tetragonal Ag3Ga2Te6Tl (I-4, no. 82) by HSEsol → theoretical band gap 0.77 eV
orthorhombic BrCl3Fr3Na (Amm2, no. 38) by DFT-HSE06 → volume 41.8 Å³/atom
Hf2CS MAX phase (P63/mmc) by PET-MAD-S 1.6 (machine-learned potential) → formation energy -1.53 eV/atom
rhombohedral Mg4S4SeZn (R3m, no. 160) by DFT-PBEsol → theoretical band gap 2.14 eV
Sr2CoO2ClI (I4mm) by PET-OMat-S (machine-learned potential) → shear modulus (Hill average) 19.07 GPa, Young's modulus (Hill average) 48.32 GPa, elastic constant C11 102.2 GPa, elastic constant C12 53.33 GPa, elastic constant C13 15.03 GPa, elastic constant C33 26.70 GPa
monoclinic H3O4P (Cm, no. 8), at p = 4 GPa by HSE06+D3 → theoretical smallest direct gap 8.576 eV
hexagonal Ga2RuSc3Zn3 (P-62m, no. 189) by DFT-PBEsol → elastic constant C33 132.9 GPa, elastic constant C44 53.04 GPa, Poisson's ratio (Hill average) 0.342, longitudinal speed of sound in a polycrystal 4.818 km/s, transverse speed of sound in a polycrystal 2.359 km/s, elastic Debye temperature 307.5 K
trigonal Se6Sn2Te (P-31m, no. 162) by evGW0@r2SCAN → theoretical band gap 0.83 eV